Calculated properties

- YFBr₂ (P6₃/mmc), 2D form, 1 monolayer: rSCAN ionization potential 7.9 eV
- (110)-oriented Zr₄VCN₄ surface (I4mm), t_film = 9.0 Å: PBEsol density of states within about 0.2 eV of the Fermi level 0.391 states/eV per atom, largest spin moment on one atom 0.595 μB
- Cs2Ca2H2Cl3F (Fmmm): HISS volume 25 Å³ per atom
- NbW₃S₃Se₅ (Pm): optB88-vdW density of states within about 0.4 eV of the Fermi level 0.263 states/eV per atom